compound & space group & system & functional & volume per atom [Å³/atom] \\
\hline
ordered CuIn0.5Al0.5Se2 & #5 & - & DFT (PBEsol) & 23 \\
CdHgZnTe3 & P3m1 & - & Stillinger-Weber (force field) & 32 \\
Y3ScGa2Se6 & #8 & - & r2SCAN meta-GGA & 24 \\
ordered LiVSe0.5Te1.5 & #156 & under 4 GPa & CHGNet 0.3.0 (machine-learned potential) & 20 \\
In2CO & #166 & -0.8% (0001) biaxial strain & PET-MAD-S 1.6 (machine-learned potential) & 15 \\
B2 NiHf & #221 & - & DFT (PBEsol) & 15 \\
Co5Ni3 & #119 & - & r2SCAN meta-GGA & 11 \\
Li3AsO4 & #218 & - & DFT (PBEsol) & 10 \\